r²SCAN gives YCrF6 (R-3) (-4.5% biaxial strain in the (0001) plane, other dimensions held) a computed electronic band gap of 3.52 eV. r²SCAN gives wolframite-type MgMoO4 (P2/c) (at 4 GPa) (remark: without LO-TO splitting) a maximum zone-center phonon frequency (no LO-TO splitting) of 919 cm^-1.